Computed values

According to LAK on r2SCAN geometries, a Zn atom (bonded to 4 O; 3.66 Å from the defect) at interstitial H (charge +1; as a hydroxyl; nearest metals Ga at 2.3 Å, Zn at 2.4 Å, Zn at 2.5 Å, Ga at 2.6 Å and Zn at 3.2 Å) in amorphous InGaZnO$_{4}$ cooled from the melt at 3 K/ps (remark: such values missed their lab check; a learned potential made the glass) has a nuclear quadrupole coupling constant C_Q of ⁶⁷Zn of -16.9 MHz.